{"formula": "orthorhombic As1 P1 Sn1 Zn1", "sg": "I212121", "xc": "r2SCAN+rVV10", "shear modulus [GPa]": 39, "Young's modulus [GPa]": 99}
{"formula": "ZnIn2SnO6", "sg": "R3", "xc": "HSE", "calculated band gap [eV]": 3.02}
{"formula": "tetragonal Nb1 O4 Si1", "sg": "I41/amd", "xc": "r²SCAN", "formation energy [eV per atom]": -2.81}
{"formula": "(210)-oriented B2 HfCo surface", "xc": "r²SCAN", "work function [eV]": 3.91}
{"formula": "orthorhombic B3 Fe1 Mn1", "sg": "Cmcm", "xc": "r²SCAN", "magnetic moment [μB per atom]": 0.00}
{"formula": "tetragonal Cu1 Ga3 Ni4", "sg": "P4/mmm", "xc": "r²SCAN", "density [g/cm³]": 9.05, "energy above competing phases [meV/atom]": 28, "cohesive energy [eV/atom]": 4.18, "states at Fermi level [per eV per atom]": 0.57}
{"formula": "cubic Ir1 Sn2", "sg": "Fm-3m", "xc": "r²SCAN", "relative energy of the rutile form [meV per atom]": 78}
{"formula": "orthorhombic La1 Mo1 O3", "sg": "Pnma", "xc": "r2SCAN+U", "density [g/cm³]": 6.98, "energy above competing phases [meV/atom]": -73}
{"formula": "half-Heusler TiPtSn", "xc": "HSE", "calculated least direct gap [eV]": 2.18, "calculated band gap with spin-orbit coupling [eV]": 1.25}
{"formula": "triclinic copper tungstate", "xc": "r²SCAN", "magnetic moment [μB per atom]": 0.00}
{"formula": "olivine-type LiScSiO4", "xc": "r²SCAN", "magnetic moment [μB per atom]": 0.00}
{"formula": "(10-10)-oriented trigonal Ba5 O14 V5 surface", "sg": "P-3m1", "xc": "r²SCAN", "surface energy [J/m²]": 0.92}
{"formula": "orthorhombic Ag5 Au4 Li1", "sg": "Cmmm", "xc": "r²SCAN", "density [g/cm³]": 13.07, "energy above competing phases [meV/atom]": 11, "cohesive energy [eV/atom]": 3.12, "states at Fermi level [per eV per atom]": 0.25}
{"formula": "β-chromium phosphate", "xc": "HSE", "magnetic moment [μB per atom]": 0.00}
{"formula": "(11-20)-oriented trigonal Co2 Cu1 Ge2 surface", "sg": "P3m1", "xc": "r²SCAN", "work function [eV]": 4.73}
{"formula": "hexagonal Al1 As4 Ca3 Na3", "sg": "P63mc", "xc": "HSE", "calculated band gap [eV]": 1.59}
{"formula": "cubic Li3Bi", "sg": "Fm-3m", "xc": "r²SCAN", "calculated band gap [eV]": 0.76, "experiment": "band gap = 0.7 eV (thermal gap)"}
{"formula": "trigonal Al1 Mn5", "sg": "P-3m1", "xc": "r²SCAN", "largest atomic moment [μB]": 3.75, "magnetisation [T]": 0.48, "size of the spin polarisation at Fermi level [%]": 8, "lead of parallel spins over the best other order [meV per magnetic atom]": -173}
{"formula": "LaCrO3", "sg": "Pnma", "xc": "r2SCAN, by a search for non-collinear orders", "net moment with spins free to turn [μB per formula unit]": 0.00}
{"formula": "NaClF4", "sg": "I4/mcm", "case": "(100) surface", "xc": "r²SCAN", "surface energy [J/m²]": 0.17}
{"formula": "orthorhombic barium bromoiodide", "sg": "Pnma", "xc": "r2SCAN+rVV10", "volume [Å³ per atom]": 36.9}
{"formula": "triclinic Cu1 Gd3 O6", "sg": "P-1", "xc": "r2SCAN+U+rVV10", "volume [Å³ per atom]": 13.2}
{"formula": "Mg3TeO6", "sg": "R-3", "case": "(11-20) surface", "xc": "r²SCAN", "surface energy [J/m²]": 1.32}
{"formula": "tetragonal Cr1 Fe1 O6 Te1", "sg": "P42nm", "xc": "r²SCAN", "calculated band gap [eV]": 0.98}